With ωB97X-D3(BJ), we obtain for SnHCl₃ + BH₃ → SnH₂Cl₂ + BH₂Cl (gas-phase ligand exchange) a length of the first reactant's tin–chlorine bond undergoing reaction of 2.29 Å, a BO_Mayer(Sn–Cl) of the reacting bond in reactant 1 of 1.01, an atomic charge of Sn in the first reactant from Hirshfeld population analysis of 0.55 e, a d(B–H) of the reacting bond in the second reactant of 1.20 Å, a second-reactant Mayer bond order for the B–H bond that undergoes reaction of 0.98 and a q(B) (Hirshfeld, second reactant) of 0.18 e. Calculations on the pre-reactive complex for the protonolysis reaction Sn(OH)Cl + H₂O → Sn(OH)₂ + HCl in the gas phase (multiplicity: singlet) with ωB97X-D3(BJ) yield a scissile Sn–Cl bond distance of 2.41 Å, a Mayer bond order of the Sn–Cl bond broken in the reaction of 0.85, a scissile H–O bond distance of 0.97 Å, a Mayer bond order of the H–O bond broken in the reaction of 0.95, a Sn–O separation for the bond created by the reaction of 2.41 Å and a MBO(Sn–O) for the bond formed during the reaction of 0.32. With ωB97X-D3(BJ), we obtain for the pre-reactive complex for gas-phase ligand exchange between Sn(C₂H₅)Cl₃ and Zn(C₂H₅)₂ to form Sn(C₂H₅)₂Cl₂ and Zn(C₂H₅)Cl (multiplicity: singlet) a scissile Sn–Cl bond distance of 2.31 Å, a Mayer bond order of the Sn–Cl bond broken in the reaction of 0.95, a scissile Zn–C bond distance of 1.97 Å, a Mayer bond order of the Zn–C bond broken in the reaction of 0.93, a Sn–C separation for the bond created by the reaction of 3.58 Å and a MBO(Sn–C) for the bond formed during the reaction of 0.02.